## Zn2Ir2Co2TaHf in P-4m2
r²SCAN results
electronic density of states N(EF) with SO coupling: 0.28 per eV per atom
cohesive energy Ec including the spin-orbit interaction: 5.32 eV per atom

## Sc5Sb2Te2 in Cmce
r²SCAN results
electronic density of states N(EF) with SO coupling: 0.83 per eV per atom

## HfPd7P2 in I4/mmm
r²SCAN results
electronic density of states N(EF) with SO coupling: 0.36 per eV per atom

## Bi3YLa2 in Immm
r2SCAN+rVV10 results
electronic density of states N(EF) with SO coupling: 0.16 per eV per atom

## OsSc3O in Cmcm
r²SCAN results
electronic density of states N(EF) with SO coupling: 0.69 per eV per atom
cohesive energy Ec including the spin-orbit interaction: 6.05 eV per atom

## MoW2NbS8 in Pmm2
r2SCAN+rVV10 results
electronic density of states N(EF) with SO coupling: 0.22 per eV per atom

## ZnAuMg2 in P2_1/m
r²SCAN results
electronic density of states N(EF) with SO coupling: 0.30 per eV per atom

## Al5Ru6W in Cmmm
r²SCAN results
electronic density of states N(EF) with SO coupling: 0.53 per eV per atom
cohesive energy Ec including the spin-orbit interaction: 5.87 eV per atom

## AuIrBa2Ge in P4/nmm
r²SCAN results
electronic density of states N(EF) with SO coupling: 0.66 per eV per atom

## AuSr2As2 in C2/m
r2SCAN+rVV10 results
electronic density of states N(EF) with SO coupling: 0.04 per eV per atom

## Sr5Ge2Bi2 in Cmce
r2SCAN+rVV10 results
electronic density of states N(EF) with SO coupling: 0.24 per eV per atom

## InPtPdHf in F-43m
r²SCAN results
electronic density of states N(EF) with SO coupling: 0.49 per eV per atom

## Hf3Pd7 in C2/m
r²SCAN results
electronic density of states N(EF) with SO coupling: 0.49 per eV per atom

## RaK3I4 in P6_3/mmc
r2SCAN+rVV10 results
electronic density of states N(EF) with SO coupling: 0.03 per eV per atom

## AuCo2Nb2 in P4/mbm
r²SCAN results
electronic density of states N(EF) with SO coupling: 0.59 per eV per atom

## RhOsLaB2 in F222
r²SCAN results
electronic density of states N(EF) with SO coupling: 0.25 per eV per atom
cohesive energy Ec including the spin-orbit interaction: 6.54 eV per atom